Computed values

At the r²SCAN+rVV10 level, tetragonal KLu(C2O4)2·4H2O in I41/a shows an effective mass of electrons of 6.70 mₑ. According to r²SCAN, monoclinic LiGaSeS in Cc has an effective mass of electrons of 0.35 mₑ. According to r²SCAN, rhombohedral Cs2Ca(SeO3)2 in R-3m has an effective mass of electrons of 2.30 mₑ. According to r²SCAN+rVV10, trigonal TlAgTcBr6 in P312 has an effective mass of electrons of 4.60 mₑ. At the r²SCAN level, rhombohedral La3LuZr4O14 in R-3m shows an effective mass of electrons of 0.85 mₑ. At the r²SCAN level, monoclinic Li3Y2PuSe6 in C2/m shows an effective mass of electrons of 15.00 mₑ. According to r²SCAN+rVV10, monoclinic Bi(HF)(BF4)2F in P21/m has an effective mass of electrons of 3.20 mₑ. At the r²SCAN level, monoclinic LuTiO3Br in C2/m shows an effective mass of electrons of 7.00 mₑ. According to r²SCAN, monoclinic CsNS2O4F2 (cesium bis(fluorosulfonyl)imide) in P21/c has an effective mass of electrons of 0.62 mₑ. According to r²SCAN+U, cubic Sr2NiWO6 in Fm-3m has an effective mass of electrons of 2.60 mₑ. According to r²SCAN+rVV10, tetragonal K2TlVTe4 in I-42m has an effective mass of electrons of 1.30 mₑ. At the r²SCAN level, orthorhombic BaScF5 in Immm shows an effective mass of electrons of 4.10 mₑ. According to r²SCAN+rVV10, rhombohedral C12H25Cl3CuN4 in R3 has an effective mass of electrons of 15.00 mₑ. According to r²SCAN+rVV10, tetragonal CsRbH2Cl4 in I422 has an effective mass of electrons of 0.45 mₑ. According to r²SCAN, rhombohedral Na3Ho3HfS8 in R-3m has an effective mass of electrons of 0.67 mₑ. At the r²SCAN+U level, orthorhombic BaHoFe2O5 in Pmma shows an effective mass of electrons of 1.20 mₑ.